| Compound | Symmetry | Case | Method | Hole mass (harmonic mean over directions) [m_e] |
|---|---|---|---|---|
| CaCdZnSe$_3$ | P3m1 | - | GGA-PBEsol | 0.493 |
| AgLuS$_2$ | R-3m | on the lattice of KLuS2 | GGA-PBEsol | 0.433 |